Calculated properties

- Y₃P₂Te [P3̄m1]: r2SCAN+rVV10 formation enthalpy -1.86 eV atom⁻¹
- Na₂PdC₂ [P3̄m1]: r²SCAN formation enthalpy -0.03 eV atom⁻¹
- LiLuPt₃Be₁₃ [P3m1]: r²SCAN formation enthalpy -0.47 eV atom⁻¹
- Bi₂OSe₂ [P4/nmm]: HSE06 calculated VBM–CBM gap 1.11 eV
- SrBiFeTiO₆ [Pc], (1 1 0) slab: r²SCAN γ_surf 0.89 J/m^2
- ScAlCTe [P4₁]: r²SCAN ρ_calc 4.17 g/cm3, energy relative to the most stable decomposition products 378 meV atom⁻¹, atomisation energy per atom 4.89 eV atom⁻¹
- OsAsS [Pbca]: r2SCAN+rVV10 formation enthalpy -0.42 eV atom⁻¹
- ScW₂B₄ [Immm], gap: HSE06: PBEsol, with independent particles thickness for OD 3 at 193 nm 50 nm, refractive index n of the film at 193 nm 1.81, k (film, λ = 193 nm) 2.14
- hcp cobalt [P6₃/mmc]: r²SCAN ρ_calc 9.21 g/cm3, energy relative to the most stable decomposition products 34 meV atom⁻¹, atomisation energy per atom 4.70 eV atom⁻¹, DOS at EF 0.79 per eV per atom [experiment: density 8.86 g/cm³ (hcp, 293 K), cohesive energy 4.43 eV per atom (sublimation energy)]
- CdNiO₃ [R3̄], (0001) slab, NSP calculation: r2SCAN+U E_vac − E_VBM 5.85 eV
- CuRhO2 [P63/mmc], (21-30) surface: r2SCAN+U γ_surf 1.50 J/m^2
- CsMoBr4 [P21/c]: HSE06 calculated Eg^dir 3.33 eV
- InSb₃O₆ [Ia3̄], (2 1 0) slab: r2SCAN+rVV10 (remark: perhaps lowered by a distortion) γ_surf 0.07 J/m^2
- SrPt₂AuB [P4mm]: r²SCAN net spin moment 0.00 μB/atom
- Sr₃PbSeS₃ [Pm3̄m]: G0W0@r2SCAN, with spin-orbit coupling where it matters, averaged at 300 K, over all directions average effective mass of holes in one-shot GW 0.20 m_0
- B3O2F5 [Cc]: HSE06 calculated VBM–CBM gap 10.74 eV
- chalcopyrite copper indium telluride, temperature: 300, bands: hse06, carriers: holes, doping: 19: perturbation theory (r2SCAN) ε∞ used in AMSET 11.8
- Sc2PdB3C3Bi [P3], (0001) surface: r²SCAN γ_surf 1.48 J/m^2
- RhIrSb2S2 [P21]: r²SCAN bulk modulus B0 140 GPa
- CdSbAs [Pna21]: HSE06 calculated VBM–CBM gap 1.09 eV
- tungsten trioxide [Pcc2]: HSEsol formation enthalpy -2.14 eV atom⁻¹ [experiment: WO3 (yellow, P21/c): formation enthalpy -840 kJ/mol (298 K)]
- Cd₂GaAsS₂ [Pmn2₁], (1 3 2) slab: r2SCAN+rVV10 γ_surf 0.66 J/m^2
- titanium(III) oxyfluoride [Pmn2₁]: r²SCAN calculated Eg^dir 0.45 eV
- Ba₆IrSb [R3]: r²SCAN shear modulus 3 GPa, tensile modulus 9 GPa
- Li₅MgN₄ [P4/m]: r²SCAN shear modulus 58 GPa, tensile modulus 139 GPa
- MoNiB₂ [Pnma]: r²SCAN ρ_calc 8.05 g/cm3, energy relative to the most stable decomposition products -3 meV atom⁻¹, atomisation energy per atom 6.08 eV atom⁻¹, DOS at EF 0.28 per eV per atom
- MgAlB₄ [Immm], (1 0 3) slab: r²SCAN γ_surf 2.02 J/m^2
- magnesium oxide [Fm3̄m], temperature: 300: Boltzmann equation in r2SCAN+rVV10 Tr(κL)/3 at 300 K from DFT (r2SCAN) and the Boltzmann transport equation 62.54 W/(m K), smallest principal value of the lattice thermal conductivity tensor at 300 K from r²SCAN with van der Waals interactions 62.5 W/(m K), κph anisotropy ratio (max/min, 300 K, r2SCAN-BTE) 1.00, average frequency-normalised phonon linewidth at 300 K (Boltzmann transport, r2SCAN) 0.66 %, ratio of coherence conductivity κc to total lattice thermal conductivity κL at 300 K (BTE with the r2SCAN functional) 0.35 % [experiment: thermal conductivity 37.7 W/(m K) (cubic, 311 K)]
- Li₃B₅O₈(OH)₂ [P4₁2₁2]: HSE06 calculated Eg^dir 7.94 eV
- cesium neptunate [I4/mmm]: r2SCAN+U atomic volume 20.5 Å³ per atom
- Na₃SrO [P4/nmm]: r²SCAN bulk modulus B0 16 GPa
- Fe₅B₂Bi [I4/mcm]: r²SCAN net spin moment 0.00 μB/atom